{"compound": "FeVC", "space_group": "#156", "system": "[0001] axis strained by +1.6%, remaining dimensions unchanged", "method": "r²SCAN", "calculated band gap [eV]": 0.0}